Relaxed structures from a DFT study of the reaction AsH2C(CH3)3(g) → AsHC(CH3)3* + H* (dissociative adsorption) at two atoms of one trimer (bare As and bare As) on clean InAs(111)B-2×2

They can include metastable forms and reference structures, such as a clean host or a free molecule. Learned potentials proposed many of the starting structures, and made any amorphous part.

A slab (As48H18In36), relaxed in r2SCAN+rVV10 with the first 45 atoms held:
102
Lattice="14.8993 0 0 7.4496 12.9031 0 0 0 32.5" pbc="T T F"
H 3.526 0.086 6
H 5.761 1.204 6
H 13.061 3.011 6
H 10.976 4.388 6
H 13.211 5.505 6
H 5.611 7.312 6
H 18.425 8.689 6
H 5.761 9.806 6
H 13.061 11.613 6
As 4.966 0 6.51
As 12.416 4.301 6.51
As 4.966 8.602 6.51
H 12.416 0 7.4
H 1.242 2.151 7.4
H 8.691 2.151 7.4
H 4.966 4.301 7.4
H 8.691 6.452 7.4
H 16.141 6.452 7.4
H 12.416 8.602 7.4
H 8.691 10.753 7.4
H 16.141 10.753 7.4
In 4.966 0 9.15
In 12.416 0 9.15
In 1.242 2.151 9.15
In 8.691 2.151 9.15
In 4.966 4.301 9.15
In 12.416 4.301 9.15
In 8.691 6.452 9.15
In 16.141 6.452 9.15
In 4.966 8.602 9.15
In 12.416 8.602 9.15
In 8.691 10.753 9.15
In 16.141 10.753 9.15
As 0 0 10.028
As 7.45 0 10.028
As 3.725 2.151 10.028
As 11.175 2.151 10.028
As 7.45 4.301 10.028
As 14.899 4.301 10.028
As 3.725 6.452 10.028
As 11.175 6.452 10.028
As 7.45 8.602 10.028
As 14.899 8.602 10.028
As 11.175 10.753 10.028
As 18.624 10.753 10.028
In 14.81 0 12.628
In 7.361 4.302 12.628
In 14.811 8.603 12.628
In 7.43 0 12.706
In 11.241 2.102 12.658
In 3.792 2.201 12.658
In 14.88 4.301 12.706
In 3.791 6.402 12.658
In 11.241 6.502 12.658
In 7.431 8.602 12.706
In 11.24 10.704 12.658
In 18.691 10.803 12.658
As 2.478 0.001 13.181
As 9.928 4.301 13.181
As 17.377 8.603 13.181
As 9.939 0 13.604
As 2.489 4.301 13.604
As 9.939 8.602 13.604
As 13.672 2.146 13.667
As 6.223 2.155 13.666
As 6.222 6.447 13.667
As 13.673 6.456 13.666
As 13.672 10.748 13.667
As 6.223 10.757 13.666
In 2.483 0 15.715
In 9.932 4.301 15.715
In 17.382 8.604 15.715
In 10.146 0 16.299
In 13.551 1.967 16.346
In 6.103 2.337 16.344
In 2.695 4.302 16.299
In 6.099 6.267 16.345
In 13.553 6.636 16.343
In 10.147 8.599 16.299
In 13.55 10.566 16.345
In 21.004 10.939 16.344
As 4.838 0 16.89
As 1.307 2.04 16.885
As 8.758 2.261 16.885
As 12.286 4.302 16.893
As 8.756 6.341 16.885
As 16.209 6.563 16.885
As 19.736 8.603 16.892
As 16.207 10.643 16.885
As 8.759 10.861 16.883
As 12.401 -0.001 17.619
As 4.949 4.301 17.619
As 12.401 8.6 17.62
As 1.767 1.245 19.155
As 9.215 3.054 19.157
As 11.371 4.303 19.162
As 9.214 5.549 19.156
As 16.666 7.357 19.156
As 18.823 8.603 19.162
As 16.666 9.851 19.156
As 9.217 11.653 19.154
As 11.374 12.902 19.159

A slab (As49C4H29In36), relaxed in r2SCAN+rVV10 with the first 45 atoms held:
118
Lattice="14.8993 0 0 7.4496 12.9031 0 0 0 32.5" pbc="T T F"
H 3.526 0.086 6
H 5.761 1.204 6
H 13.061 3.011 6
H 10.976 4.388 6
H 13.211 5.505 6
H 5.611 7.312 6
H 18.425 8.689 6
H 5.761 9.806 6
H 13.061 11.613 6
As 4.966 0 6.51
As 12.416 4.301 6.51
As 4.966 8.602 6.51
H 12.416 0 7.4
H 1.242 2.151 7.4
H 8.691 2.151 7.4
H 4.966 4.301 7.4
H 8.691 6.452 7.4
H 16.141 6.452 7.4
H 12.416 8.602 7.4
H 8.691 10.753 7.4
H 16.141 10.753 7.4
In 4.966 0 9.15
In 12.416 0 9.15
In 1.242 2.151 9.15
In 8.691 2.151 9.15
In 4.966 4.301 9.15
In 12.416 4.301 9.15
In 8.691 6.452 9.15
In 16.141 6.452 9.15
In 4.966 8.602 9.15
In 12.416 8.602 9.15
In 8.691 10.753 9.15
In 16.141 10.753 9.15
As 0 0 10.028
As 7.45 0 10.028
As 3.725 2.151 10.028
As 11.175 2.151 10.028
As 7.45 4.301 10.028
As 14.899 4.301 10.028
As 3.725 6.452 10.028
As 11.175 6.452 10.028
As 7.45 8.602 10.028
As 14.899 8.602 10.028
As 11.175 10.753 10.028
As 18.624 10.753 10.028
In 14.812 0.001 12.627
In 7.359 4.301 12.629
In 14.809 8.604 12.629
In 7.431 0 12.706
In 11.235 2.099 12.659
In 3.791 2.201 12.659
In 14.882 4.307 12.704
In 3.79 6.403 12.659
In 11.241 6.499 12.659
In 7.432 8.597 12.704
In 11.239 10.704 12.658
In 18.685 10.804 12.659
As 2.478 0.001 13.185
As 9.925 4.3 13.185
As 17.376 8.602 13.185
As 9.935 -0.001 13.611
As 2.49 4.3 13.605
As 9.939 8.601 13.603
As 6.223 2.154 13.669
As 13.672 2.151 13.653
As 6.22 6.446 13.67
As 13.672 6.457 13.669
As 13.67 10.749 13.668
As 6.224 10.753 13.653
In 2.481 0.002 15.72
In 9.931 4.299 15.721
In 17.382 8.601 15.721
In 13.551 1.967 16.324
In 6.102 2.337 16.348
In 2.694 4.301 16.301
In 13.553 6.634 16.348
In 10.146 8.6 16.297
In 13.549 10.567 16.346
In 21.003 10.932 16.324
In 17.578 12.899 16.311
In 6.097 6.269 16.35
As 4.835 0 16.895
As 1.302 2.042 16.888
As 8.755 2.261 16.896
As 12.286 4.299 16.896
As 8.755 6.344 16.882
As 16.208 6.559 16.887
As 19.732 8.606 16.903
As 16.201 10.637 16.892
As 8.756 10.859 16.881
As 4.948 4.3 17.622
As 12.399 8.6 17.62
As 19.854 12.9 17.582
As 1.755 1.242 19.158
As 9.212 3.061 19.167
As 11.37 4.307 19.165
As 9.215 5.558 19.154
As 16.664 7.347 19.159
As 18.813 8.61 19.172
As 16.651 9.845 19.165
As 9.208 11.65 19.154
As 11.365 12.9 19.163
H 13.124 1.327 20.174
H 20.673 11.674 20.244
As 18.043 12.866 21.092
C 13.1 1.335 21.267
C 20.662 11.733 21.336
H 14.134 1.419 21.622
H 12.565 2.231 21.591
H 20.218 10.813 21.724
H 6.803 11.772 21.677
C 12.464 0.066 21.826
H 10.029 1.047 22
H 17.586 11.764 22.037
C 12.454 0.11 23.348
H 13.485 0.168 23.719
H 11.916 0.982 23.722
H 19.445 12.12 23.775

A slab (As49C4H29In36), relaxed in r2SCAN+rVV10 with the first 45 atoms held:
118
Lattice="14.8993 0 0 7.4496 12.9031 0 0 0 32.5" pbc="T T F"
H 3.526 0.086 6
H 5.761 1.204 6
H 13.061 3.011 6
H 10.976 4.388 6
H 13.211 5.505 6
H 5.611 7.312 6
H 18.425 8.689 6
H 5.761 9.806 6
H 13.061 11.613 6
As 4.966 0 6.51
As 12.416 4.301 6.51
As 4.966 8.602 6.51
H 12.416 0 7.4
H 1.242 2.151 7.4
H 8.691 2.151 7.4
H 4.966 4.301 7.4
H 8.691 6.452 7.4
H 16.141 6.452 7.4
H 12.416 8.602 7.4
H 8.691 10.753 7.4
H 16.141 10.753 7.4
In 4.966 0 9.15
In 12.416 0 9.15
In 1.242 2.151 9.15
In 8.691 2.151 9.15
In 4.966 4.301 9.15
In 12.416 4.301 9.15
In 8.691 6.452 9.15
In 16.141 6.452 9.15
In 4.966 8.602 9.15
In 12.416 8.602 9.15
In 8.691 10.753 9.15
In 16.141 10.753 9.15
As 0 0 10.028
As 7.45 0 10.028
As 3.725 2.151 10.028
As 11.175 2.151 10.028
As 7.45 4.301 10.028
As 14.899 4.301 10.028
As 3.725 6.452 10.028
As 11.175 6.452 10.028
As 7.45 8.602 10.028
As 14.899 8.602 10.028
As 11.175 10.753 10.028
As 18.624 10.753 10.028
In 14.811 0 12.628
In 7.361 4.299 12.628
In 14.81 8.605 12.628
In 7.431 0 12.707
In 11.239 2.1 12.658
In 3.793 2.2 12.658
In 14.88 4.301 12.706
In 3.791 6.403 12.658
In 11.242 6.502 12.658
In 7.431 8.602 12.706
In 11.243 10.705 12.658
In 18.689 10.804 12.657
As 2.479 0 13.181
As 9.928 4.302 13.177
As 17.376 8.603 13.18
As 9.938 -0.001 13.607
As 2.49 4.3 13.602
As 9.941 8.604 13.602
As 13.671 2.146 13.665
As 6.223 2.154 13.669
As 6.224 6.445 13.664
As 13.674 6.457 13.665
As 13.673 10.749 13.672
As 6.222 10.757 13.664
In 2.486 0.002 15.715
In 9.935 4.304 15.711
In 17.382 8.606 15.714
In 10.144 0.002 16.303
In 13.547 1.967 16.342
In 6.105 2.334 16.348
In 2.699 4.299 16.295
In 6.106 6.264 16.342
In 13.554 6.637 16.343
In 10.147 8.606 16.295
In 20.997 10.937 16.341
In 13.553 10.569 16.353
As 4.835 0 16.902
As 1.303 2.042 16.877
As 8.761 2.266 16.883
As 12.288 4.305 16.888
As 8.761 6.347 16.878
As 16.211 6.559 16.876
As 19.739 8.597 16.884
As 16.21 10.641 16.897
As 8.752 10.864 16.876
As 12.4 -0.001 17.62
As 4.952 4.3 17.62
As 12.4 8.601 17.62
As 1.742 1.247 19.149
As 16.68 7.332 19.149
As 9.191 11.656 19.148
As 3.898 -0.001 19.164
As 9.226 3.074 19.152
As 11.382 4.319 19.159
As 9.228 5.569 19.151
As 18.836 8.579 19.155
As 16.679 9.826 19.16
H 8.504 0.069 19.946
H 6.948 0.919 19.943
H 14.441 12.054 19.973
C 7.487 0.056 20.347
C 7.479 0.052 21.874
H 5.473 0.879 22.04
H 16.74 11.75 22.04
H 12.994 12.016 22.047
H 15.236 10.826 22.069
H 7.339 2.665 22.167
C 6.049 0.022 22.396
C 15.71 11.755 22.403
As 8.46 1.693 22.501
H 6.023 0.024 23.487
H 15.732 11.744 23.495
H 7.986 1.564 23.943

A slab (As49C4H29In36), relaxed in r2SCAN+rVV10 with the first 45 atoms held:
118
Lattice="14.8993 0 0 7.4496 12.9031 0 0 0 32.5" pbc="T T F"
H 3.526 0.086 6
H 5.761 1.204 6
H 13.061 3.011 6
H 10.976 4.388 6
H 13.211 5.505 6
H 5.611 7.312 6
H 18.425 8.689 6
H 5.761 9.806 6
H 13.061 11.613 6
As 4.966 0 6.51
As 12.416 4.301 6.51
As 4.966 8.602 6.51
H 12.416 0 7.4
H 1.242 2.151 7.4
H 8.691 2.151 7.4
H 4.966 4.301 7.4
H 8.691 6.452 7.4
H 16.141 6.452 7.4
H 12.416 8.602 7.4
H 8.691 10.753 7.4
H 16.141 10.753 7.4
In 4.966 0 9.15
In 12.416 0 9.15
In 1.242 2.151 9.15
In 8.691 2.151 9.15
In 4.966 4.301 9.15
In 12.416 4.301 9.15
In 8.691 6.452 9.15
In 16.141 6.452 9.15
In 4.966 8.602 9.15
In 12.416 8.602 9.15
In 8.691 10.753 9.15
In 16.141 10.753 9.15
As 0 0 10.028
As 7.45 0 10.028
As 3.725 2.151 10.028
As 11.175 2.151 10.028
As 7.45 4.301 10.028
As 14.899 4.301 10.028
As 3.725 6.452 10.028
As 11.175 6.452 10.028
As 7.45 8.602 10.028
As 14.899 8.602 10.028
As 11.175 10.753 10.028
As 18.624 10.753 10.028
In 14.813 0 12.627
In 7.361 4.302 12.629
In 14.811 8.603 12.629
In 7.427 0.001 12.705
In 11.238 2.103 12.658
In 3.792 2.201 12.659
In 14.883 4.306 12.704
In 3.793 6.404 12.659
In 11.242 6.501 12.659
In 7.433 8.598 12.704
In 11.241 10.703 12.659
In 18.689 10.801 12.658
As 2.479 0.001 13.183
As 9.927 4.302 13.186
As 17.377 8.602 13.186
As 9.936 0 13.597
As 2.491 4.302 13.606
As 9.94 8.601 13.606
As 6.223 2.155 13.669
As 13.675 2.15 13.655
As 6.223 6.447 13.671
As 13.673 6.457 13.669
As 13.672 10.748 13.668
As 6.225 10.753 13.656
In 2.484 0.002 15.718
In 9.933 4.3 15.722
In 17.384 8.605 15.721
In 10.134 0.002 16.289
In 13.557 1.975 16.327
In 6.104 2.336 16.348
In 2.698 4.301 16.301
In 13.553 6.636 16.349
In 10.146 8.599 16.301
In 13.549 10.569 16.346
In 21.008 10.931 16.33
In 6.103 6.269 16.351
As 4.836 0.002 16.895
As 1.308 2.041 16.888
As 8.758 2.261 16.893
As 12.287 4.3 16.898
As 8.759 6.341 16.891
As 16.21 6.562 16.886
As 19.736 8.606 16.901
As 16.204 10.644 16.887
As 8.76 10.862 16.885
As 12.403 0.002 17.575
As 4.951 4.301 17.622
As 12.401 8.602 17.621
As 3.921 -0.001 19.164
As 1.761 1.245 19.16
As 9.215 3.049 19.169
As 11.373 4.295 19.17
As 9.219 5.546 19.163
As 16.665 7.355 19.158
As 18.817 8.616 19.171
As 16.655 9.851 19.16
As 9.214 11.654 19.158
H 18.174 12.63 20.102
H 13.051 1.34 20.271
H 20.569 11.691 20.271
C 13.168 1.317 21.358
C 20.677 11.715 21.358
As 10.591 0.098 21.574
H 14.241 1.357 21.578
H 6.851 11.722 21.588
H 12.708 2.218 21.772
H 20.253 10.795 21.764
C 12.565 0.047 21.954
H 17.793 11.55 21.962
C 12.72 0.052 23.473
H 13.784 0.072 23.735
H 12.249 0.927 23.925
H 19.734 12.06 23.923
